DFT results

Q: What does HSEsol give for CuNiLaCa (Amm2) (uniaxially strained by -1.5% along [001])?
A: The density of states within about 0.2 eV of the Fermi energy is 0.572 states/eV per atom, the avg. Fermi velocity vF is 4.173 10⁵ m/s, the energy relative to the unstrained structure is 0.418 meV per atom and the uniaxial stress (+ tensile, − compressive) is -0.491 GPa.

Task: estimate the r²SCAN+SOC result for Au4Pt (I4/m).
Answer: density of states within about 0.2 eV of the Fermi energy 0.334 states/eV per atom

Task: estimate the r²SCAN+rVV10 result for IrMo (P4/mmm).
Answer: density of states within about 0.2 eV of the Fermi energy 0.469 states/eV per atom, avg. Fermi velocity vF 7.789 10⁵ m/s, directionally averaged bare plasma frequency 7.628 eV, basal-plane Drude plasma energy ħω_p 7.875 eV, ħω_p,c 7.106 eV and ρ0λ averaged over transport directions 7.509 10⁻¹⁶ Ω m²

Task: estimate the OFR2 result for CuPdCa2 (Fm-3m).
Answer: density of states within about 0.2 eV of the Fermi energy 0.480 states/eV per atom and avg. Fermi velocity vF 6.577 10⁵ m/s

Task: estimate the HSE06 result for PdTa3 (Pm-3n).
Answer: density of states within about 0.2 eV of the Fermi energy 0.772 states/eV per atom, isotropic shear modulus μ (Hill approximation) 99.51 GPa, aggregate Young's modulus Y (VRH) 259.7 GPa, elastic modulus C11 437.7 GPa, elastic modulus C12 114.2 GPa and elastic modulus C44 71.11 GPa

Q: What does LDA give for RhNb3 (Pm-3n)?
A: The density of states within about 0.2 eV of the Fermi energy is 0.805 states/eV per atom.

Task: estimate the HSE06 result for BAl3N3Sb (P3m1).
Answer: density of states within about 0.2 eV of the Fermi energy 0.141 states/eV per atom

Task: estimate the r²SCAN+D3(BJ) result for SnTiS3Se (Pm) (pressure: 4 GPa).
Answer: density of states within about 0.2 eV of the Fermi energy 0.148 states/eV per atom

Task: estimate the r²SCAN+rVV10 result for VNbTa2N4 (P4mm) (remark: not the ground state; doubtful).
Answer: density of states within about 0.2 eV of the Fermi energy 0.539 states/eV per atom

Q: What does LDA (VWN) give for Ti4AuZnC2 (P-6m2) (remark: doubtful: the average over energy may be far from the value at the Fermi level itself, and can even change the other way)?
A: The density of states within about 0.2 eV of the Fermi energy is 0.746 states/eV per atom.

Task: estimate the HSEsol result for Zn3Cu2O5 (R3m) (constrained to the Cd2Zn3O5 lattice).
Answer: density of states within about 0.2 eV of the Fermi energy 0.272 states/eV per atom

Task: estimate the HSE12s result for AuTi3 (P4/mmm) (biaxial ε∥ = +2%, (001) plane).
Answer: density of states within about 0.2 eV of the Fermi energy 0.649 states/eV per atom, avg. Fermi velocity vF 2.608 10⁵ m/s, energy relative to the unstrained structure 8.744 meV per atom and direction-averaged in-plane stress σip (positive for tension) 3.600 GPa

Q: What does optB86b-vdW give for Ir2Mg (Fd-3m)?
A: The density of states within about 0.2 eV of the Fermi energy is 0.940 states/eV per atom.

Q: What does PBEsol give for SrNbO3 (R-3c)?
A: The density of states within about 0.2 eV of the Fermi energy is 0.260 states/eV per atom and the E − E(I4/mcm) is 0.040 meV per atom.

Task: estimate the PBEsol result for CaNi2Zn2 (I4/mmm).
Answer: density of states within about 0.2 eV of the Fermi energy 0.472 states/eV per atom, isotropic shear modulus μ (Hill approximation) 32.03 GPa, aggregate Young's modulus Y (VRH) 86.17 GPa, elastic modulus C11 128.1 GPa, elastic modulus C12 56.47 GPa and elastic modulus C13 84.50 GPa

Task: estimate the LDA result for PdPt3Si2 (C222).
Answer: density of states within about 0.2 eV of the Fermi energy 0.307 states/eV per atom

Q: What does LAK give for Sn2Ca2SiP (P4mm) (constrained to the Ca2Sn2AsP lattice)?
A: The density of states within about 0.2 eV of the Fermi energy is 0.325 states/eV per atom.

Task: estimate the r²SCAN+SOC result for GaSc2P (Cmcm).
Answer: density of states within about 0.2 eV of the Fermi energy 0.485 states/eV per atom

Task: estimate the SCAN+rVV10 result for HgO (R3m) (constrained to the CdO lattice).
Answer: density of states within about 0.2 eV of the Fermi energy 0.089 states/eV per atom

Task: estimate the r²SCAN+rVV10 result for Hg2Ge2Bi3As (C2).
Answer: density of states within about 0.2 eV of the Fermi energy 0.096 states/eV per atom

Task: estimate the HSE06 result for Cu2PtTi (I4/mmm).
Answer: density of states within about 0.2 eV of the Fermi energy 0.527 states/eV per atom and avg. Fermi velocity vF 4.097 10⁵ m/s

Task: estimate the HISS result for Pt3Mo (Pmmn) (biaxial ε∥ = +1.6%, (100) plane) (remark: doubtful: the k-mesh, or the interpolation on it, may be too coarse).
Answer: density of states within about 0.2 eV of the Fermi energy 0.497 states/eV per atom

Q: What does MGGAC give for Ni5Mn (P4/mmm) (remark: not the ground state)?
A: The density of states within about 0.2 eV of the Fermi energy is 0.833 states/eV per atom, the near-EF spin polarization is -63.70 % and the largest atomic spin magnetic moment is 3.739 μB.

Q: What does PBEsol give for InCu2Rh (P4/mmm) (uniaxially strained by -1.2% along [001])?
A: The density of states within about 0.2 eV of the Fermi energy is 0.264 states/eV per atom, the avg. Fermi velocity vF is 6.351 10⁵ m/s, the energy relative to the unstrained structure is 0.789 meV per atom and the uniaxial stress (+ tensile, − compressive) is -1.549 GPa.

Task: estimate the HSE06 result for ZrLiSe2 (P-3m1).
Answer: density of states within about 0.2 eV of the Fermi energy 0.342 states/eV per atom and avg. Fermi velocity vF 6.126 10⁵ m/s

Q: What does LAK give for Ir3MoTi4 (I4/mmm)?
A: The density of states within about 0.2 eV of the Fermi energy is 0.491 states/eV per atom.

Task: estimate the AM05 result for PtTa5 (C2/m) (biaxial ε∥ = +0.75%, (100) plane).
Answer: density of states within about 0.2 eV of the Fermi energy 0.681 states/eV per atom

Task: estimate the HSE06 result for P-AlTi3C (biaxial ε∥ = +2.4%, (001) plane).
Answer: density of states within about 0.2 eV of the Fermi energy 0.484 states/eV per atom, energy relative to the unstrained structure 19.50 meV per atom and direction-averaged in-plane stress σip (positive for tension) 8.512 GPa

Task: estimate the PBEsol result for In3SbP2As2 (Amm2) (constrained to the In3GaP2As2 lattice).
Answer: density of states within about 0.2 eV of the Fermi energy 0.267 states/eV per atom

Q: What does r²SCAN+SOC give for GaIrLaN (P4/nmm)?
A: The density of states within about 0.2 eV of the Fermi energy is 0.337 states/eV per atom.

Task: estimate the HSE06 result for LaBa3C4 (I4/mmm) (remark: doubtful: a missing or small moment may come from starting with too little spin, or none).
Answer: density of states within about 0.2 eV of the Fermi energy 0.762 states/eV per atom

Q: What does r2SCAN give for Hg5S2SeTe2 (C2/m)?
A: The density of states within about 0.2 eV of the Fermi energy is 0.374 states/eV per atom.